First-principles data

hybrid DFT (HSE06) predicts that an oxygen divacancy (VO–VO) in theta-Al2O3 [C2/m] (charge +1, spin 1/2, on the O site with 3 Al at a mean 1.83 Å and the O site with 3 Al at a mean 1.79 Å, about C1 symmetry, nucleus: Al with 5 O at 1.83 to 1.96 Å, 3.23 Å from the atom with the most spin) (remark: this charge is never the stable one) has an e²qQ/h of ²⁷Al of 7.47 MHz, a nuclear quadrupole coupling asymmetry η of 0.47, a net spin within the atom's Voronoi cell of 0.054 electrons, an integrated s spin density inside the atomic PAW sphere of 0.004 electrons, a Np↑ − Np↓ in the atom's PAW sphere of 0.007 electrons and an atomic d spin population ρd (PAW sphere) of 0.003 electrons. PBEsol on HSE06 geometries gives vanadium substituting for Al in wurtzite AlN (charge +1, spin 1/2, about Cs symmetry, nucleus: Al with 4 N at 1.87 to 1.93 Å, 3.07 Å from the atom with the most spin, mean of 2 alike) (remark: not a gapped ground state in this method; sensitive to the k-mesh) an e²qQ/h of ²⁷Al of 5.96 MHz and a net spin within the atom's Voronoi cell of 0.004 electrons.